Simulation summary

1. amorphous indium gallium zinc oxide with an atomic ratio of In:Ga:Zn = 1:3:6, In atom (neighbours O at 2.09, 2.10, 2.12, 2.17 and 2.24 Å; nearest metal Zn at 3.07 Å; 3.22 Å from the defect) at an O vacancy with one H 2.8 Å away (charge 0; as H on metal; the missing O was bonded to 2 In, 1 Ga and 1 Zn; the metals nearest to the vacant site are In at 1.2 Å, Zn at 1.9 Å, Ga at 2.5 Å, In at 3.2 Å and Zn at 3.4 Å): r²SCAN (remark: not checked against measurements; a learned potential made the glass; it may ionize in a larger cell; this method's Ga and In couplings were 30 to 70% too small in two measured radicals; the isotropic part lacks core polarization; this form is never the stable one in HSE06) ¹¹⁵In isotropic hyperfine coupling constant 80.0 MHz, smallest-magnitude eigenvalue of the In-115 hyperfine matrix 79.0 MHz, intermediate-magnitude principal value of the ¹¹⁵In hyperfine tensor 79.7 MHz, principal ¹¹⁵In hyperfine coupling constant of greatest magnitude 81.4 MHz
2. amorphous indium gallium zinc oxide with an atomic ratio of In:Ga:Zn = 5:1:6, In atom (neighbours O at 2.10, 2.15, 2.16, 2.19 and 2.20 Å; nearest metal Zn at 2.99 Å; 2.3 Å from the defect) at an O vacancy with one H 3.5 Å away (charge 0; as H on metal; the missing O was bonded to 3 In; the metals nearest to the vacant site are In at 2.0 Å, In at 2.3 Å, In at 2.5 Å, In at 2.8 Å and Zn at 3.4 Å): HSE06 on r2SCAN geometries (remark: not checked against measurements; a learned potential made the glass; it may ionize in a larger cell; this method's Ga and In couplings were 30 to 70% too small in two measured radicals; the isotropic part lacks core polarization; this form is never the stable one in HSE06) ¹¹⁵In isotropic hyperfine coupling constant 114 MHz, smallest-magnitude eigenvalue of the In-115 hyperfine matrix 104 MHz, intermediate-magnitude principal value of the ¹¹⁵In hyperfine tensor 105 MHz, principal ¹¹⁵In hyperfine coupling constant of greatest magnitude 133 MHz
3. amorphous InGaZnO4 with a low mass density of 4.75 g cm⁻³, In atom (neighbours O at 1.98, 2.03, 2.09 and 2.12 Å; nearest metal In at 3.22 Å; 5.45 Å from the defect) at an O vacancy (charge +1; the missing O was bonded to 2 In and 1 Zn; nearest metals In at 2.1 Å, Zn at 2.4 Å, Zn at 2.8 Å, Zn at 3.7 Å and Ga at 4.0 Å): r²SCAN (remark: not checked against measurements; a learned potential made the glass; this method's Ga and In couplings were 30 to 70% too small in two measured radicals; the isotropic part lacks core polarization; this form is never the stable one in HSE06) ¹¹⁵In isotropic hyperfine coupling constant 17.5 MHz, smallest-magnitude eigenvalue of the In-115 hyperfine matrix 15.0 MHz, intermediate-magnitude principal value of the ¹¹⁵In hyperfine tensor 16.0 MHz, principal ¹¹⁵In hyperfine coupling constant of greatest magnitude 21.7 MHz
4. indium gallium oxide (amorphous, 1 In per 2 Ga), In atom (neighbours O at 2.13, 2.13, 2.14, 2.20, 2.21 and 2.31 Å; nearest metal Ga at 3.00 Å; 5.85 Å from the defect) at an O vacancy holding one H (charge 0; as H on metal; the missing O was bonded to 1 In and 2 Ga; nearest metals Ga at 1.8 Å, Ga at 1.9 Å, In at 2.5 Å, In at 3.3 Å and Ga at 3.4 Å): r²SCAN (remark: not checked against measurements; a learned potential made the glass; this method's Ga and In couplings were 30 to 70% too small in two measured radicals; the isotropic part lacks core polarization; this form is never the stable one in HSE06) ¹¹⁵In isotropic hyperfine coupling constant 67.6 MHz, smallest-magnitude eigenvalue of the In-115 hyperfine matrix 64.5 MHz, intermediate-magnitude principal value of the ¹¹⁵In hyperfine tensor 65.0 MHz, principal ¹¹⁵In hyperfine coupling constant of greatest magnitude 73.2 MHz
5. amorphous indium gallium zinc oxide with an atomic ratio of In:Ga:Zn = 2:3:1, metal with the most spin at an O vacancy holding one H (charge 0; with one electron trapped on metals): LAK on r2SCAN geometries (remark: not checked against measurements; a learned potential made the glass; the isotropic part lacks core polarization; such forms are almost never the stable ones; some sites may ionize in a larger cell; some sites aren't minima in HSE06) ¹¹⁵In isotropic hyperfine interaction, mean over 9 In sites 4016 MHz, ¹¹⁵In isotropic hyperfine constant A_iso (lowest of the 9 sites at which that atom is In) 1644 MHz, maximum isotropic ¹¹⁵In hyperfine coupling constant among 9 sites where that atom is In 8297 MHz, scatter (1σ) of the isotropic ¹¹⁵In hyperfine coupling over 9 sites where that is In 2264 MHz
6. amorphous In-Ga-Zn oxide (In:Ga:Zn = 10:1:1), In atom (neighbours O at 2.16, 2.16, 2.18, 2.19, 2.27 and 2.42 Å; nearest metal In at 3.22 Å; 6.21 Å from the defect) at an O vacancy holding one H (charge 0; as H on metal; the missing O was bonded to 2 In and 1 Ga; nearest metals Ga at 2.1 Å, In at 2.4 Å, In at 2.8 Å, In at 3.2 Å and In at 3.5 Å): HSE06 on r2SCAN geometries (remark: not checked against measurements; a learned potential made the glass; it may ionize in a larger cell; this method's Ga and In couplings were 30 to 70% too small in two measured radicals; the isotropic part lacks core polarization; this form is never the stable one in HSE06) ¹¹⁵In isotropic hyperfine coupling constant 98.0 MHz, smallest-magnitude eigenvalue of the In-115 hyperfine matrix 95.0 MHz, intermediate-magnitude principal value of the ¹¹⁵In hyperfine tensor 96.0 MHz, principal ¹¹⁵In hyperfine coupling constant of greatest magnitude 104 MHz
7. amorphous indium gallium zinc oxide with an atomic ratio of In:Ga:Zn = 1:4:1, In atom (neighbours O at 2.13, 2.16, 2.20, 2.21, 2.21 and 2.25 Å; nearest metal Zn at 3.03 Å; 6.15 Å from the defect) at an O vacancy holding one H (charge 0; as H on metal; the missing O was bonded to 1 In and 2 Ga; nearest metals Ga at 1.7 Å, Ga at 2.1 Å, In at 3.0 Å, Ga at 3.2 Å and Ga at 3.3 Å): HSE06 on r2SCAN geometries (remark: not checked against measurements; a learned potential made the glass; it may ionize in a larger cell; this method's Ga and In couplings were 30 to 70% too small in two measured radicals; the isotropic part lacks core polarization; this form is never the stable one in HSE06) ¹¹⁵In isotropic hyperfine coupling constant 97.0 MHz, smallest-magnitude eigenvalue of the In-115 hyperfine matrix 96.0 MHz, intermediate-magnitude principal value of the ¹¹⁵In hyperfine tensor 96.0 MHz, principal ¹¹⁵In hyperfine coupling constant of greatest magnitude 99.0 MHz